TiS (P-6m2), r2SCAN structure by HSE06 → ballistic conductance per area (across the (0001) plane) 0.0646 ×10¹⁵ S/m², ballistic conductance per area (across the (10-10) plane) 0.0758 ×10¹⁵ S/m², ballistic conductance per area (across the (11-20) plane) 0.0764 ×10¹⁵ S/m², ballistic conductance per area (across the (10-11) plane) 0.0750 ×10¹⁵ S/m²